DFT results

Q: What does transition-state theory on HSE06-D3(BJ)//r2SCAN+rVV10 give for the reaction O-H* + Ru(tmm)(CO)3 → O-Ru(CO)3(tmm·H)* (Ru(tmm)(CO)3 = tricarbonyl(trimethylenemethane)ruthenium) at a full inhibitor layer of (dimethylamino)trimethylsilane (bound by SiMe3(NMe2) → SiC3H9* + C2H6N*; 0.7 per nm²) on amorphous SiO2 after drying, with exposed, strained Si and a free OH coverage of 1.4 per nm² (A = 1.45 nm², P = 10 Pa) (remark: not checked against measurements; one patch of a glass that a learned potential made; the slab has a lower form; with estimated vibrations)?
A: The kB T² d ln k/dT for the reaction from the adsorbed state at 250 °C is 1.20 eV, the log10[k(250 °C)/s⁻¹] for the adsorbed precursor state reacting is 1.1, the log10(k_−1/s⁻¹) for the reverse step at 250 °C is 1.8 and the base-10 logarithm of the per-site forward rate in s⁻¹ at 250 °C, assuming no reverse reaction is -5.9.

Task: estimate the r2SCAN+rVV10 result for H2 adsorbed on a full inhibitor layer of benzenethiol (bound by PhSH → C6H5S* + ½ H2; 2.8 per nm²) on TiN(100) (clean surface) (1.78 nm² supercell).
Answer: adsorption-induced change in cell dipole moment, positive with the positive end outward 0.02 e Å, work function change ΔΦ on adsorption -0.02 eV, ZPE correction to E_ads 0.14 eV and harmonic entropy change of adsorption, ΔS_ads(250 °C, 1 bar) -113 J/(mol K)

Q: What does r2SCAN+rVV10 give for the reaction Hf(NMe2)4 → Hf(NMe2)3* + NMe2* (Hf(NMe2)4 = tetrakis(dimethylamido)hafnium) at a full inhibitor layer of aniline (bound by aniline → C6H6N* + ½ H2; 3.5 per nm²), less one molecule per cell, on W(110) + (2×1)-O(3-fold hollow) at θ = 1/2 (1.70 nm² supercell) (remark: not checked against measurements)?
A: The final-state energy with products adsorbed, relative to reactants at infinite separation is -0.52 eV.

Task: estimate the r2SCAN+rVV10 result for the reaction C6H17N2Si* → CH2* + C5H15N2Si* at a full inhibitor layer of bis(dimethylamino)dimethylsilane (bound by SiMe2(NMe2)2 → SiC6H17N2* + ½ H2; 1.9 per nm²) on bare ruthenium(0001) (1.57 nm² supercell) (remark: this method missed its lab check on layers' densities and losses).
Answer: activation barrier 0.22 eV